Simulation summary

surface reaction C6H6(ads) + O(ads) → cyclo[CCHCHCHCHCH](ads) + OH(ads) on Ru(10-11)
functional: rev-vdW-DF2
breaking C-H bond distance at the TS: 1.44 Å
r(H···O) of the newly forming bond in the transition structure: 1.19 Å
magnitude of the imaginary frequency at the transition state in the rigid-slab approximation: 1273 cm-1
net Bader charge on the adsorbate in the activated complex: -1.33 e
ΔZPE‡ (forward): -0.15 eV

CH2CH(C)O(ads) → CHCH(C)O(ads) + H(ads) on the Mo(111) surface
functional: rev-vdW-DF2
breaking C-H bond distance at the TS: 1.58 Å
magnitude of the imaginary frequency at the transition state in the rigid-slab approximation: 968 cm-1
net Bader charge on the adsorbate in the activated complex: -2.27 e
ΔZPE‡ (forward): -0.12 eV

the reaction CH3CH2CH2CH3* → CH3CH2CH2CH2* + H* on Rh(211)
functional: rev-vdW-DF2
breaking C-H bond distance at the TS: 1.56 Å
magnitude of the imaginary frequency at the transition state in the rigid-slab approximation: 825 cm-1
net Bader charge on the adsorbate in the activated complex: -0.01 e
ΔZPE‡ (forward): -0.15 eV

Ta(CH3CH(CH2)CH3)F4(ad) → Ta(CH3C(CH2)CH3)F4(ad) + H(ad) (Al3Ta(110) slab, Al termination)
functional: rev-vdW-DF2
remark: the barrier may be too low, as DFT didn't follow the whole path
breaking C-H bond distance at the TS: 1.53 Å
magnitude of the imaginary frequency at the transition state in the rigid-slab approximation: 520 cm-1
net Bader charge on the adsorbate in the activated complex: -1.85 e
ΔZPE‡ (forward): -0.13 eV

the reaction CHCC(C)CHCHC* → CCHCHC(C)CC* + H* on Ir(211)
functional: rev-vdW-DF2
breaking C-H bond distance at the TS: 1.44 Å
magnitude of the imaginary frequency at the transition state in the rigid-slab approximation: 839 cm-1
net Bader charge on the adsorbate in the activated complex: -0.92 e
ΔZPE‡ (forward): -0.15 eV

reaction Ni(EtCp)* → Ni(cyclo[C(CHCH3)CHCHCHCH])* + H* on Ni/Si-terminated NiSi(111)
functional: rev-vdW-DF2
remark: the barrier may be too low, as DFT didn't follow the whole path
breaking C-H bond distance at the TS: 1.80 Å
magnitude of the imaginary frequency at the transition state in the rigid-slab approximation: 207 cm-1
net Bader charge on the adsorbate in the activated complex: -0.65 e
ΔZPE‡ (forward): -0.16 eV